Simulation summary

With GGA-PBEsol, we obtain for TaNiPdAu (F222) a polycrystalline shear wave velocity of 2.168 km s⁻¹ and a ΘD (elastic) of 297.2 K.
Calculations on a neutral Ti-site vacancy (site 2 of 2) in Ti₃Rh₂NiGaAl₂ (Amm2, orthorhombic) (27-atom cell) with r²SCAN yield a density of states within about 0.4 eV of the Fermi energy of 0.601 states/eV per atom.
Calculations on neutral Sc on the Se site (next to 1 Ca and 5 Sc) in CaScSe₂ (P4/nmm, tetragonal) (32-atom cell, from the pure elements) with GGA-PBEsol yield a defect formation enthalpy ΔHf of 6.41 eV.
Calculations on SrSnO₃ (Imma, orthorhombic) with HSE yield a theoretical maximum gap around the Fermi energy of 3.423 eV and a theoretical electronic gap between occupied and empty levels of 3.423 eV. In the lab, SrSnO3 (orthorhombic, Pnma) shows an optical gap of 3.88 eV (powder, UV-Vis reflectance).
With HISS, we obtain for Mg₄MnNi₇ (P2/m, monoclinic) (far pair) (remark: doubtful) a spin polarization around the Fermi energy of -12.25 % and a total spin moment per cell of 15.2 μ_B.
Calculations on Sb₂OS₂ (Cmc2₁, orthorhombic) with rVV10 yield a theoretical direct band gap of 0.531 eV.
With r²SCAN, we obtain for In substituting for Ag in SrScAg2 (P4/mmm) (1 in 16) a density of states within about 0.4 eV of the Fermi energy of 0.744 states/eV per atom.
Calculations on Ni₂MnFe (C2, monoclinic) with MEAM (force field) yield an average volume per atom of 11.6 Å³/atom.
Calculations on BaSrPdAl (112̄0) (R3m, rhombohedral) (4.4 Å film) with r2SCAN+D3(BJ) (remark: doubtful) yield a density of states within about 0.2 eV of the Fermi energy of 0.750 states/eV per atom.
Calculations on Co₂PtNi₈ (100) (C2/m, monoclinic) (18.4 Å film) with HSE yield a density of states within about 0.2 eV of the Fermi energy of 0.231 states/eV per atom, a spin polarization around the Fermi energy of -4.95 % and a highest spin moment of any atom of 2.353 μ_B.
Calculations on a neutral Te-site vacancy (site 3 of 6) in ordered W₀.₂₅Mo₀.₇₅S₀.₅Te₁.₅ (Cm, monoclinic) (24-atom cell, from the pure elements) with r²SCAN (remark: doubtful: it includes the strain energy of another functional's geometry) yield a defect formation enthalpy ΔHf of 2.79 eV.
Calculations on Y₃RhAgPdGa₃ (P6̄, hexagonal) with MACE-MPA-0 (machine-learned potential) yield a G_Hill of 27.65 GPa, a polycrystalline Young's modulus (Hill) of 74.60 GPa, a maximum zone-centre vibrational frequency of the computational cell of 177.1 1/cm, an excess enthalpy over a mechanical mixture of P6̄2m Y₃RhPd₂Ga₃ and P6̄2m Y₃RhAg₂Ga₃ of 1.853 meV/atom, a Poisson's ratio (Voigt–Reuss–Hill average) of 0.349 and a longitudinal sound velocity vl (polycrystalline) of 4.086 km s⁻¹.